Computed values

| crystal | symmetry | method | result |
|---|---|---|---|
| SrCuAl | C2/m | DFT (r2SCAN) | mean Bader effective charge QB of Sr 1.31 e; mean Bader effective charge QB of Cu -1.51 e; mean Bader effective charge QB of Al 0.19 e |
| Y3Ru2Si4 | C2/m | DFT (r2SCAN) | mean Bader effective charge QB of Y 1.66 e; mean Bader effective charge QB of Ru -1.33 e; mean Bader effective charge QB of Si -0.58 e |
| Al3Au4CuLa2 | P-4m2 | DFT (r2SCAN) | mean Bader effective charge QB of La 1.62 e; mean Bader effective charge QB of Cu 0.01 e; mean Bader effective charge QB of Au -2.01 e; mean Bader effective charge QB of Al 1.60 e |
| Co2FePt6 | Fmmm | DFT (r2SCAN) | mean Bader effective charge QB of Fe 0.94 e; mean Bader effective charge QB of Co 0.62 e; mean Bader effective charge QB of Pt -0.36 e |
| Y2RhPt | Amm2 | DFT (r2SCAN) | mean Bader effective charge QB of Y 1.68 e; mean Bader effective charge QB of Rh -1.57 e; mean Bader effective charge QB of Pt -1.80 e |
| GeLa5S5 | C2/m | r2SCAN+rVV10 | mean Bader effective charge QB of La 1.74 e; mean Bader effective charge QB of Ge -1.83 e; mean Bader effective charge QB of S -1.37 e |
| RuScZr2 | P4mm | DFT (r2SCAN) | mean Bader effective charge QB of Sc 1.37 e; mean Bader effective charge QB of Zr 0.33 e; mean Bader effective charge QB of Ru -2.02 e |
| N4SrZnZr2 | Cmcm | DFT (r2SCAN) | mean Bader effective charge QB of Sr 1.49 e; mean Bader effective charge QB of Zn 0.95 e; mean Bader effective charge QB of Zr 2.33 e; mean Bader effective charge QB of N -1.78 e |
| CrMo2S4Se2 | R3m | r2SCAN+rVV10 | mean Bader effective charge QB of Cr 1.10 e; mean Bader effective charge QB of Mo 1.32 e; mean Bader effective charge QB of Se -0.54 e; mean Bader effective charge QB of S -0.66 e |
| As3Cd4Cs | P4/mmm | r2SCAN+rVV10 | mean Bader effective charge QB of Cs 0.77 e; mean Bader effective charge QB of Cd 0.50 e; mean Bader effective charge QB of As -0.92 e |
| CsNaSi2O5 | Pna21 | DFT (r2SCAN) | mean Bader effective charge QB of Cs 0.88 e; mean Bader effective charge QB of Na 0.89 e; mean Bader effective charge QB of Si 3.32 e; mean Bader effective charge QB of O -1.68 e |
| anti-K2NiF4-type Br2K4O | - | r2SCAN+rVV10 | mean Bader effective charge QB of K 0.80 e; mean Bader effective charge QB of O -1.51 e; mean Bader effective charge QB of Br -0.85 e |
| F12Li3Mg4Tl | Im-3 | DFT (r2SCAN) | mean Bader effective charge QB of Li 0.93 e; mean Bader effective charge QB of Tl 0.85 e; mean Bader effective charge QB of Mg 1.79 e; mean Bader effective charge QB of F -0.90 e |
| Y3Ru2Rh | P4/mmm | DFT (r2SCAN) | mean Bader effective charge QB of Y 1.54 e; mean Bader effective charge QB of Ru -1.55 e; mean Bader effective charge QB of Rh -1.50 e |
| Mg2Al3Si2 | C2/m | DFT (r2SCAN) | mean Bader effective charge QB of Mg 1.58 e; mean Bader effective charge QB of Al 0.43 e; mean Bader effective charge QB of Si -2.24 e |
| Au2La13 | P-1 | DFT (r2SCAN) | mean Bader effective charge QB of La 0.30 e; mean Bader effective charge QB of Au -1.93 e |
| Ge2La5Se2 | Cmce | r2SCAN+rVV10 | mean Bader effective charge QB of La 1.27 e; mean Bader effective charge QB of Ge -1.68 e; mean Bader effective charge QB of Se -1.49 e |
| Ba10CuRu4O20 | I4/m | r2SCAN+U | mean Bader effective charge QB of Ba 1.55 e; mean Bader effective charge QB of Cu 1.22 e; mean Bader effective charge QB of Ru 1.91 e; mean Bader effective charge QB of O -1.22 e |
| Ag4GaMg3 | R-3m | DFT (r2SCAN) | mean Bader effective charge QB of Mg 1.57 e; mean Bader effective charge QB of Ag -1.16 e; mean Bader effective charge QB of Ga -0.05 e |
| alpha-MnSe | Fm-3m | DFT (r2SCAN) | mean Bader effective charge QB of Mn 1.19 e; mean Bader effective charge QB of Se -1.19 e |
| Pd6RhV2 | C2/m | DFT (r2SCAN) | mean Bader effective charge QB of V 1.25 e; mean Bader effective charge QB of Rh -0.39 e; mean Bader effective charge QB of Pd -0.35 e |
| HfRh2Cu | Fm-3m | DFT (r2SCAN) | mean Bader effective charge QB of Hf 1.74 e; mean Bader effective charge QB of Rh -0.88 e; mean Bader effective charge QB of Cu 0.02 e |
| Be2H8LiY | P-3m1 | DFT (r2SCAN) | mean Bader effective charge QB of Li 0.89 e; mean Bader effective charge QB of Y 2.08 e; mean Bader effective charge QB of Be 1.63 e; mean Bader effective charge QB of H -0.78 e |
| Ag2LaZn3 | P6/mmm | DFT (r2SCAN) | mean Bader effective charge QB of La 1.47 e; mean Bader effective charge QB of Ag -0.55 e; mean Bader effective charge QB of Zn -0.12 e |